Compound, Space group, measured, Functional, Remark, Result
EuB6, Pm-3m, -, RPBE, -, m_spin(Eu) 6.69 Bohr magnetons
scheelite-type EuWO4, -, -, r²SCAN+D3, D3 may have made this false, m_spin(Eu) 6.65 Bohr magnetons; m_spin(W) 0.07 Bohr magnetons
EuF2, Fm-3m, -, DFT-PBEsol, -, m_spin(Eu) 6.71 Bohr magnetons
Eu3S4, I-43d, -, vdW-DF3-opt2, -, m_spin(Eu) 6.43 Bohr magnetons
Eu2O2(SO4), C2/c, -, revPBE+D3, -, m_spin(Eu) 6.03 Bohr magnetons; m_spin(O) 0.24 Bohr magnetons
K2EuGeSe5, P21/c, -, r²SCAN+rVV10, -, m_spin(Eu) 6.82 Bohr magnetons
zircon-type EuVO4, -, -, PBE0, -, m_spin(Eu) 5.90 Bohr magnetons
BaEu2ZnO5, Pnma, -, HSE06+D3, -, m_spin(Eu) 5.89 Bohr magnetons
Eu3Sb4S9, Pnma, -, r²SCAN0, -, m_spin(Eu) 6.93 Bohr magnetons
EuMnO3, Pnma, -, rVV10, -, m_spin(Eu) 6.25 Bohr magnetons; m_spin(Mn) 2.74 Bohr magnetons
EuZnGeS4, Fddd, -, DFT-r2SCAN, -, m_spin(Eu) 6.83 Bohr magnetons
KEuPSe4, P21/m, -, BLYP, -, m_spin(Eu) 6.80 Bohr magnetons
Li2EuGeS4, I-42m, -, BEEF-vdW, -, m_spin(Eu) 6.87 Bohr magnetons
Eu, Im-3m, "Eu (phase not stated): ordered moment = 5.9 μB (for Eu, 4.2 K, neutron diffraction)", vdW-DF3-opt2, -, m_spin(Eu) 7.02 Bohr magnetons
EuZn2P2, P-3m1, -, LAK, -, m_spin(Eu) 6.84 Bohr magnetons
perovskite EuTiO3, Pm-3m, -, r²SCAN+D4, -, m_spin(Eu) 6.68 Bohr magnetons